| formula | symmetry | case | functional | result |
|---|---|---|---|---|
| copper | Fm-3m | interstitial H paired with Ti substituting for Cu, 3.15 Å pair in a 108-site cell, 3 host atoms common to both first shells, H–Cu coordination number 6 | DFT-r2SCAN | V_rel(pair) − ΣV_rel(isolated defects) 0.0 Å^3; largest displacement among the host lattice atoms 0.06 Å; q_Bader(Ti) 1.38 e; closest Ti-Cu contact 2.54 Å; off-center displacement of Ti 0.05 Å; q_Bader(H) -0.27 e |
| aluminum | Fm-3m | N-S pair, with N interstitial and S substituting off-center for Al,, supercell of 108 sites, d(N–S) = 3.15 Å, no host neighbors in common, CN(N–Al) = 4, CN(S–Al) = 3 | DFT-r2SCAN | V_rel(pair) − ΣV_rel(isolated defects) 0.4 Å^3; largest displacement among the host lattice atoms 0.23 Å; q_Bader(N) -2.45 e; closest N-Al contact 1.85 Å; q_Bader(S) -1.78 e; closest S-Al contact 2.33 Å |